Simulation summary

| formula | symmetry | case | method | remark | result |
|---|---|---|---|---|---|
| HgZn$_2$S$_2$Se | R3m | neutral $\mathrm{Zn_{Hg}}$, 24-atom cell, chemical potentials of the pure elements | DFT (PBEsol) | - | defect formation energy -1.24 eV |
| SrHBr2 | Pm | - | PET-OMAD-S+D3(BJ) (machine-learned potential) | - | atomic volume 24.0 Å³/atom |
| Ga$_3$Al$_2$P$_2$As$_3$ | Cm | neutral $\mathrm{V_{As}}$ (next to 3 Al and 1 Ga), simulation box of 30 atoms | DFT (PBEsol) | doubtful | net spin magnetization integrated over the cell 0.087 μB; maximum spin magnetic moment on a single atom 0.009 μB |
| Rb$_2$CaSn$_2$Se$_4$ | C2/m | (100) surface, 7.7 Å thick film | DFT (PBEsol) | - | ionization potential 4.53 eV |
| Sc$_5$Si$_3$ | P6$_3$/mcm | $\mathrm{Bi_{Sc}}$ (15-fold site), substitution level 1/20 | r2SCAN meta-GGA | - | length of lattice vector a 7.914 angstrom; length of lattice vector c 5.841 angstrom; average bond length at the dopant site (15 nearest neighbors) 3.338 angstrom; change in cell volume per atom 0.836 % |
| NbPd6Cu | P4/mmm | neutral Pd vacancy (next to 4 Nb and 8 Pd), 32-atom cell | r2SCAN meta-GGA | - | average nearest-neighbor outward relaxation at the defect site -0.057 angstrom; maximum change in position of a host atom 0.072 angstrom |
| BaMoFeP$_2$ | I$\bar{4}$m2 | (100) surface, 7.7 Å thick film | mTASK | doubtful | WF 2.88 eV |
| MoSn$_2$ | I4/mcm | - | DFT (PBEsol) | - | DOS within ~0.4 eV of E$_F$ 0.494 states/eV per atom |